{"compound": "(101) surface of α-cristobalite SiO2 with 4.9 Q³ silanols/nm²", "system": "band of the O-H stretch of weakly hydrogen-bonded OH bonded to Si (one mode per cell) at the reacting site before the step O-MoCl4* + N2H4 → O-MoCl3(NHNH2)* + HCl (earlier: MoCl5 binds at O-H and loses Cl as HCl), 1.6 nm² surface cell", "method": "r2SCAN+rVV10", "remark": "such values missed their lab check in r2SCAN+rVV10; rough for a hydrogen-bonded group", "anharmonic frequency (Morse estimate) [1/cm]": 3467}